First-principles data

- Al3PAsSb (P3m1), +2.4% biaxial strain parallel to (11-20): PBEsol strain energy per atom 11.72 meV per atom, ⟨σ∥⟩ (tension positive) 3.222 GPa
- ZnBeTeSe (P1): HSE06 calculated bandgap 2.58 eV